{"compound": "ordered Mg0.75Zn0.25O", "space_group": "#221", "system": "at 5 GPa", "method": "r2SCAN", "calculated smallest direct gap [eV]": 4.558}
{"compound": "α-PbO2-type stannic oxide", "system": "(001) biaxial strain, ε = +1.6%", "observed": "unstrained SnO2 (rutile, P42/mnm): electronic permittivity 4 (directional average); unstrained SnO2 (tetragonal, P42/mnm): refractive index 1.996 (at 589 nm)", "method": "PBEsol", "remark": "doubtful", "mean electronic relative permittivity": 4.961, "long-wavelength refractive index (mean over directions)": 2.227}
{"compound": "Ba2HfOS3", "space_group": "Immm", "method": "r2SCAN", "remark": "without LO-TO splitting", "top optical phonon [cm-1]": 358}
{"compound": "Au2Ag", "space_group": "#139", "method": "vdW-DF3-opt2", "remark": "doubtful: it includes the strain energy of another functional's geometry", "energy of formation [eV/atom]": -0.02}
{"compound": "1T-platinum diselenide", "system": "+2.25% shear deformation between [11-20] and [0001]", "observed": "PtSe2 (1T, P-3m1): band gap 0.62 eV (film, bilayer, scanning tunneling spectroscopy)", "method": "OFR2", "calculated band gap [eV]": 0.00}
{"compound": "Cd3Zn5S6Se2", "space_group": "#156", "method": "Stillinger-Weber (force field)", "bulk modulus [GPa]": 78}
{"compound": "K4CdAs2", "space_group": "#166", "method": "optB88-vdW", "remark": "doubtful", "hole mass (harmonic mean over directions) [m_e]": 1.922}
{"compound": "K2NaOI", "space_group": "P4/mmm", "method": "PBEsol", "volume [Å³/atom]": 26.5}
{"compound": "ScInGeAl", "space_group": "#2", "method": "HSE06", "density of states within about 0.4 eV of the Fermi level [states/eV per atom]": 0.329}
{"compound": "Ni2AgZn", "space_group": "#225", "system": "at 16 GPa", "method": "SCAN+rVV10", "volume [Å³/atom]": 11.5}
{"compound": "NbIr2", "space_group": "#139", "method": "HSE06", "density of states within about 0.2 eV of the Fermi level [states/eV per atom]": 1.090, "mean Fermi velocity [10⁵ m/s]": 3.708}
{"compound": "YPd3P", "space_group": "#107", "method": "PET-OMAD-S (machine-learned potential)", "volume [Å³/atom]": 16.9}
{"compound": "Sc2MnNi2Sn", "space_group": "#164", "method": "r²SCAN+rVV10", "density of states within about 0.2 eV of the Fermi level [states/eV per atom]": 0.502, "spin polarisation near the Fermi level [%]": 12.25, "largest spin moment on one atom [μB]": 4.096}
{"compound": "C2H3AgClN", "space_group": "#11", "system": "at 6 GPa", "method": "optB88-vdW", "calculated smallest direct gap [eV]": 2.813}
{"compound": "BeZn3Te2S2", "space_group": "#5", "method": "MN15", "calculated band gap [eV]": 4.20}
{"compound": "Ti6InSn2", "space_group": "#189", "method": "r2SCAN", "energy of formation [eV/atom]": -0.22}